DFT-HSE06 gives a neutral H interstitial (H_i) in Mg2OS (Pmmn) (supercell size: 32 atoms, reference: pure elements) (remark: doubtful: it includes the strain energy of another functional's geometry) a formation energy of 3.87 eV.

PET-MAD-S 1.6 (machine-learned potential) gives InLaPdPt (P-6m2) (remark: without LO-TO splitting) a highest zone-center phonon of 167 cm⁻¹.

MACE-MPA-0 (machine-learned potential) gives a neutral Al vacancy (V_Al) in Al6Ba2CuPd (R-3m) (supercell size: 40 atoms, reference: pure elements) a formation energy of 0.75 eV.

DFT-HSE06 gives a neutral Au vacancy (V_Au) in AuBa2Sb (P4/mmm) (supercell of 32 atoms) a density of states within about 0.4 eV of the Fermi level of 0.277 states/eV per atom.